Calculated properties

| Crystal | Space group | Method | Remark | Energy relative to the P2/m ordering with 25% unlike pairs [meV/atom] |
|---|---|---|---|---|
| HfZrCN | Cm, no. 8 | PW91 | doubtful: it includes the strain energy of another functional's geometry | -0.005 |